Mn₂FeC₆N₆ (space group P3̄1m) by r2SCAN → largest local magnetic moment (spin contribution) 4.436 μ_B